Simulation summary

HSE12 run on Nb2RuCo3 (P6_3/mmc), (10-10)-oriented surface, 8.2 Å thick layer finished: mean density of states in a window of roughly ±0.2 eV centred on EF = 0.265 states/eV per atom, electron spin polarization in an energy window around EF = 31.35 %, largest local magnetic moment (spin contribution) = 2.301 μB
HSE06 run on InAl2P2Sb (Imm2), (100)-oriented surface, 12.3 Å thick layer finished: surface energy γ = 0.61 J m⁻²
PBEsol run on Sr3Ca4, slab cut parallel to the (101) plane, around 9 Å thick, {710} surface in the parent cubic setting, substitutional La on the outermost Ca sites finished: work function = 2.70 eV
PBEsol run on PbSbO2I (Cmcm), (100)-oriented surface, 5.7 Å thick layer finished: EA = 4.66 eV
PBEsol+DMFT run on breathing pyrochlore CuGaCr4S8 (remark: not the ground state) finished: largest paramagnetic-state d-shell local moment at long times = 3.096 μB, largest instantaneous d-shell magnetic moment = 3.307 μB
mTASK run on double perovskite Ca2AlTaO6 finished: computed minimum direct band gap = 5.606 eV
HSE06 run on MnFe3Te4 (P-43m) (remark: not the ground state; doubtful: it includes the strain energy of another functional's geometry) finished: enthalpy of formation = 0.15 eV atom⁻¹
rVV10 run on Mn2SnS6 (C2/m), 2D form, layer number N = 1 finished: enthalpy of formation = -0.52 eV atom⁻¹
r²SCAN run on TiRu5Si4 (P4/mmm), silicon-site bismuth (site 2 of 2), substituted fraction x = 1/16 finished: substitution energy E_sub = 4.45 eV
MACE-MPA-0 (machine-learned potential) run on Nb2V3Fe (R-3m), iron-site cobalt, substituted fraction x = 1/4 finished: substitution energy E_sub = -0.04 eV
PBEsol run on Zr5In2Sn (I4/mcm), indium-site germanium, substituted fraction x = 1/8 finished: mean density of states in a window of roughly ±0.4 eV centred on EF = 1.079 states/eV per atom
PBEsol run on Co2GaAl, slab cut parallel to the (110) plane, ~8 Å thick, outermost Al replaced by Hf finished: mean nearest-neighbour distance = 2.412 Å, separation of the outermost nuclei along the surface normal = 6.708 Å, dNN between a substituted site and the rest of the film = 2.584 Å
r²SCAN run on Rh3Cu (P-6m2) finished: volume per atom = 13.3 Å³/atom
r2SCAN+rVV10 run on HfPt2Ni (P4/mmm), hafnium-site tantalum, substituted fraction x = 1/8 finished: substitution energy E_sub = 1.99 eV
PBEsol run on Ti2TaSn (P4_2/mmc), neutral antisite tantalum on the tin sublattice, 32 atoms/cell finished: mean density of states in a window of roughly ±0.4 eV centred on EF = 1.255 states/eV per atom
HSE06 run on SrSbO2Cl (P2_1/m), (010)-oriented surface, 6.2 Å thick layer finished: EA = 1.45 eV
r²SCAN run on GaAl4As3Sb2 (I-4m2) finished: volume per atom = 25.4 Å³/atom
PBEsol+SOC run on MnNi2 (I4_1/amd) finished: magnetization M = 1.41 Bohr magnetons per atom
HSE06 run on In2GaP3 (R3), neutral missing gallium atom (site 1 of 2), 24 atoms/cell (remark: doubtful: the moment doesn't fit the electron count, so bands are partly filled on this k-mesh) finished: computed maximum gap around the Fermi energy = 0.723 eV, computed occupied-unoccupied gap = 0.000 eV, M_tot per cell = 2 μB, largest local magnetic moment (spin contribution) = 0.301 μB
r²SCAN run on MgNbZn2 (P4/mmm), (110) surface, 4.1 Å film (remark: doubtful) finished: mean density of states in a window of roughly ±0.2 eV centred on EF = 0.598 states/eV per atom
SCAN+rVV10 run on RbAg3CdC6N6 (P312), neutral antisite cadmium on the silver sublattice, 34 atoms/cell finished: computed maximum gap around the Fermi energy = 2.009 eV, computed occupied-unoccupied gap = 0.000 eV
SevenNet-0+D3(BJ) (machine-learned potential) run on Sr2ZnPBi (P2_1/m), (010)-oriented surface, 6.7 Å thick layer finished: surface energy γ = 0.83 J m⁻²
HSE06 run on MgY2Ga2 (P4/mbm), (100) surface, 11.0 Å film (remark: doubtful: it includes the strain energy of another functional's geometry) finished: surface energy γ = 1.40 J m⁻²
r²SCAN run on AgInSe2 (R-3m), silver-site lead, 14.3% Pb doping finished: a-axis length = 3.989 Å, cell parameter along the c axis = 20.11 Å, mean dopant–neighbour distance over the 6 closest atoms = 2.967 Å, change in cell volume per atom = 2.394 %